First-principles data

P4mm PbTiO3(001) slab between two SrO-terminated SrRuO3(001) electrodes held at the same potential, 21 cation planes thick, ending in TiO2, cubic perovskite SrRuO3 strained to fit the film, abrupt single-domain model, planes counted from the interface that the polarization points away from | r²SCAN+rVV10 (remark: not checked against measurements) | mean cation Bader charge in cation plane 1 2.31 e | mean cation Bader charge in cation plane 2 1.44 e | mean cation Bader charge in cation plane 3 2.32 e | mean cation Bader charge in cation plane 4 1.44 e | mean cation Bader charge in cation plane 5 2.32 e | mean cation Bader charge in cation plane 6 1.44 e
amorphous In-Ga-Zn oxide (In:Ga:Zn = 2:1:3), O atom (neighbours Ga at 1.86 Å (which has 3 O), Ga at 1.88 Å (4 O), In at 2.13 Å (5 O), In at 2.49 Å (5 O); 3.24 Å from the defect) at an O vacancy holding one H (charge 0; as H on metal; the missing O was bonded to 1 In and 3 Zn; nearest metals Zn at 1.9 Å, Zn at 2.2 Å, In at 2.2 Å, Zn at 2.4 Å and Zn at 3.2 Å) | r²SCAN (remark: not checked against measurements; a learned potential made the glass; it may ionize in a larger cell; this form is never the stable one in HSE06) | isotropic ¹⁷O hyperfine coupling -77.0 MHz | principal ¹⁷O hyperfine value (smallest in size) -68.4 MHz | principal ¹⁷O hyperfine value (middle in size) -68.6 MHz | principal ¹⁷O hyperfine value (largest in size) -94.0 MHz
H loss from Ta(NH2)Cl2* to give Ta(NH)Cl2* and H* on the N-terminated (10-11) facet of epsilon-TaN | r²SCAN+rVV10//rev-vdW-DF2 (remark: the same calculation in rev-vdW-DF2 missed its lab check) | activation barrier from the adsorbed reactant 1.05 eV
hydroxylated monoclinic HfO2(-111), with 2.3 terminal OH and 2.3 bridging OH per nm², after replacing 0.8 OH per nm² by Cl, 1.31 nm² cell | r²SCAN+rVV10 (remark: from a provisional projection) | mean ICOHP of the intact back bonds to O before the modification (surface Hf bonded to 1 Cl of the added atoms) -4.13 eV | mean ICOHP of the intact back bonds to O after the modification (surface Hf bonded to 1 Cl of the added atoms) -4.37 eV
gas-phase dissociative ionization e⁻ + HfBr(NMe2)3 → Hf(NMe2)3⁺ + Br + 2 e⁻ | ωB97M-V//ωB97X-D3(BJ) (remark: not checked against measurements) | thermochemical threshold energy at 0 K 10.25 eV
CpH adsorbed on Si-terminated IrSi(011) (axes b < a < c) | optB88-vdW//rev-vdW-DF2 (remark: the same calculation in rev-vdW-DF2 missed its lab check) | adsorption energy (negative if bound) -1.73 eV | formation energy (against CH4(g) and H2(g)) 4.24 eV
antipolar orthorhombic (Pbca) ZrO2 with Y on 6.25% of the cation sites and compensating vacancies on 1.56% of the O sites, clamped to the polar phase's (111) plane at -2% biaxial strain, in its own lowest orientation, one quasi-random Zr30Y2O63 cell | HSE06 on r²SCAN+rVV10 geometries (remark: not checked against measurements) | computed band gap (counting any defect levels) 4.8 eV
bilayer of MoSSe (Se-Mo-S from the bottom) on MoSSe (S-Mo-Se from the bottom) in AbA BaB stacking, sites lettered from the bottom, anions in capitals | r²SCAN+rVV10 (remark: not checked against measurements) | valence band maximum relative to the vacuum above (at Γ) -6.042 eV | share of the valence band maximum on layer 1 from the bottom 50 % | share of the valence band maximum on layer 2 from the bottom 50 % | conduction band minimum relative to the vacuum above (at 0.55 of the way from Γ to K) -4.627 eV | share of the conduction band minimum on layer 1 from the bottom 50 % | share of the conduction band minimum on layer 2 from the bottom 50 %
silicon, Si-vacancy-assisted migration of Si-site Sb, path: the lowest for long-range travel, charge -1 | r²SCAN (remark: a rival form or path lies close; it may have changed its form; this method missed its lab check) | migration barrier at -1% strain under uniaxial stress along [110] in the most favourable orientation 1.343 eV
H-covered Si0.5Ge0.5(001) 2×1 surface, epitaxially strained by −2.0% to match Si, reaction Si3H8(g) + H* → SiH3* + Si2H6(g) (exchange with a surface group; the molecule's Si atom gives one of its own H atoms to the leaving group, and takes the surface's) at a surface Si atom, 2.36 nm² cell | ωB97M-V//r²SCAN+rVV10 with a CCSD(T) cluster correction (remark: not checked against measurements; a higher saddle may lie on the way; one random arrangement of the alloy) | activation barrier (from the adsorbed state) 2.13 eV | transition-state energy (relative to the separated reactants) 1.54 eV | reverse barrier (from the adsorbed products) 2.09 eV | overall barrier (largest rise from any state to a later one, desorption included) 2.13 eV
the gas-phase dissociative electron attachment e⁻ + SeCl(NHMe) → Se(NHMe) + Cl⁻ | r²SCAN-D4//ωB97X-D3(BJ) (remark: not checked against measurements) | thermochemical threshold energy at 0 K -0.97 eV
amorphous SiO2 with 4.1 OH/nm², reaction OH* + Hacac → acac* + H2O (Hacac = acetylacetone (enol)), 1.45 nm² cell | r²SCAN+rVV10 (remark: this method missed its lab check on barriers; a higher saddle may lie on the way; one patch of a glass that a learned potential made; the slab has a lower form) | activation barrier (from the adsorbed state) 1.35 eV | transition-state energy (relative to the separated reactants) 0.20 eV
SiH3(NiPr2) adsorbed on amorphous InGaZnO4 with 6.9 OH per nm², coverage 0.86 per nm², intact | rev-vdW-DF2//r²SCAN+rVV10 (remark: not checked against measurements; one small patch, and a learned potential made the glass; the surface is metastable, as it has a lower form) | adsorption energy (negative if bound) -0.79 eV
gas-phase reaction TiH(NEt2)3 → Ti(NEt2)2 + HNEt2 | transition-state theory on PBE0-D3(BJ) (remark: not checked against measurements; the saddle lies below the separated products; the products need a change of spin) | log10 of the high-pressure rate constant in s⁻¹ (200 °C) -8.6 | log10 of the high-pressure rate constant in s⁻¹ (300 °C) -4.7 | log10 of the high-pressure rate constant in s⁻¹ (400 °C) -1.9
gas-phase CO⁺ formation via e⁻ + SnH2(CO) → SnH2 + CO⁺ + 2e⁻ | CCSD(T)//ωB97X-D3(BJ) (remark: not checked against measurements) | thermochemical threshold energy at 0 K 14.38 eV
β-Si3N4(0001) functionalized with NH2 at 6.0/nm² and NH at 6.0/nm², band of the Hf-O stretch of O bonded to C and Hf (mixed with the torsion of NH2 bonded to Si; one mode per cell) at the reacting site after the step N-H* + Hf(MeCp)2Me(OMe) → N-Hf(MeCp)2(OMe)* + CH4, 1.5 nm² cell | rev-vdW-DF2 (remark: such values missed their lab check in r2SCAN+rVV10; the product may have lower forms; less sure, as it couples to atoms that were held) | harmonic wavenumber 441 cm-1